DFT results

r2SCAN run on amorphous InGaZnO4, O atom (bonded to 2 In, 1 Ga and 1 Zn; 3.72 Å from the defect) at an O vacancy (charge +2; the missing O was bonded to 1 In and 3 Zn; nearest metals Zn at 2.2 Å, In at 2.2 Å, Zn at 2.4 Å, Zn at 2.5 Å and Zn at 3.3 Å) (remark: such values missed their lab check; a learned potential made the glass) finished: ¹⁷O quadrupole coupling constant (C_Q) = 3.08 MHz, EFG asymmetry parameter η = 0.55